Calculated properties

gaseous W(O)Et4, name: tetraethyloxotungsten | ωB97X-D3(BJ) | W–O distance 1.690 Å | distance from the W centre to the nearest ligand C atom 2.121 Å | maximum centre-to-ligand W–C distance 2.199 Å | min ∠C-W-C 75 ° | maximum bond angle θ(C-W-C) 146 ° | min ∠C-W-O 92 °
intermediate of the WO2(OH)-OWO2OH + F⁻ reaction (W–O cleavage, aqueous, WO3 cluster model), 1 further explicit water, etchant at 1 mol/L, a path on which the metal first binds the new group; at this point: with the bond whole and a new group other than water on the metal | B3LYP-D4/C-PCM | d(W–O) for the bond to the leaving group 1.922 Å | W–F distance to the incoming group 1.929 Å | entering group–reaction centre–leaving group bond angle 151 °
second transition state for W–O bond cleavage in WO2(OH)-OWO2OH (WO3 cluster model) by H3PO4 in aqueous solution, 1 further explicit water, etchant at 1 mol/L, a path on which the metal first binds the new group; at this point: W-O forms | B3LYP-D4/C-PCM | d(W–O) for the bond to the leaving group 1.895 Å | absolute value of the imaginary frequency 72 cm^-1 | W-O distance (forming bond) 2.644 Å | attack angle relative to the bond to the leaving group 85 °